When triclinic HfZrO4 (001) [baddeleyite (001)] covered by MgS (100) is calculated with r²SCAN+rVV10, the work of separation (WoS) is 1.76 J/m², the shortest interatomic distance across the interface is 1.96 Å and the potential step due to the interface dipole is -0.558 eV. When WN (10-12) covered by Zr5Al3C (10-10) is calculated with r²SCAN+rVV10, the work of separation (WoS) is 4.02 J/m², the shortest interatomic distance across the interface is 2.17 Å and the contact potential is 0.278 eV. When Fm-3m LiBr(100) on F-43m GaSb(100) is calculated with r²SCAN+rVV10, the work of separation (WoS) is 0.206 J/m², the shortest interatomic distance across the interface is 3.16 Å and the potential step due to the interface dipole is -0.499 eV. We ran r²SCAN+rVV10 on LaOBr (001) covered by NaBr (100) and found that its work of separation (WoS) is 0.364 J/m², its shortest interatomic distance across the interface is 2.87 Å and its potential step due to the interface dipole is -0.369 eV. When LaPt2 (110) covered by Mo (110) is calculated with r²SCAN+rVV10, the work of separation (WoS) is 3.68 J/m², the shortest interatomic distance across the interface is 2.49 Å and the contact potential is 1.25 eV. We ran r²SCAN+rVV10 on Sb (0001) deposited on HfN (001) and found that its interfacial cleavage energy is 1.23 J/m², its metal–substrate work of adhesion W_a (not exceeding 2σ_metal) is 0.601 J/m², its contact angle is 0 degrees and its interfacial separation is 2.81 Å. We ran r²SCAN+rVV10 on SrTiO3 (110) covered by MnAs (10-10) (remark: this method failed a lab check: work of separation) and found that its work of separation (WoS) is 0.672 J/m². We ran r²SCAN+rVV10 on Mo3B2 (100) covered by IrO2 (110) and found that its work of separation (WoS) is 4.84 J/m², its shortest interatomic distance across the interface is 1.47 Å and its contact potential is 1.47 eV. When R-3m NaYS2(0001) on C2/c Ta2O5(110) is calculated with r²SCAN+rVV10, the work of separation (WoS) is 1.22 J/m², the shortest interatomic distance across the interface is 2.21 Å and the potential step due to the interface dipole is -2.11 eV. We ran r²SCAN+rVV10 on CaGeN2 (110) covered by AlP (110), fit 2 and found that its work of separation (WoS) is 1.58 J/m², its shortest interatomic distance across the interface is 1.84 Å and its potential step due to the interface dipole is 2.25 eV. We ran r²SCAN+rVV10 on Ca2SiO4 (100) covered by Ca2GeO4 (100) and found that its work of separation (WoS) is 2.38 J/m², its shortest interatomic distance across the interface is 2.39 Å and its potential step due to the interface dipole is -0.130 eV. When MgCu2 (100) covered by ZrN (100) is calculated with r²SCAN+rVV10, the work of separation (WoS) is 1.89 J/m², the shortest interatomic distance across the interface is 2.02 Å and the contact potential is -2.12 eV. When Ir (001) deposited on SnO2 (100) is calculated with r²SCAN+rVV10 (remark: this method failed a lab check: a work of adhesion's change between two substrates), the interfacial cleavage energy is 2.29 J/m², the metal–substrate work of adhesion W_a (not exceeding 2σ_metal) is 2.29 J/m² and the contact angle is 111 degrees. We ran r²SCAN+rVV10 on Fm-3m HfC(100) on Fm-3m MgO(100) (remark: this method failed a lab check: work of separation) and found that its work of separation (WoS) is 0.625 J/m². When Cs2O (0001) covered by Y4C5 (100) is calculated with r²SCAN+rVV10 (remark: this method failed a lab check: work of separation), the work of separation (WoS) is 0.265 J/m². We ran r²SCAN+rVV10 on TaN (10-10) (P-6m2) covered by YIr2 (110) and found that its work of separation (WoS) is 2.97 J/m², its shortest interatomic distance across the interface is 2.03 Å and its contact potential is -0.770 eV.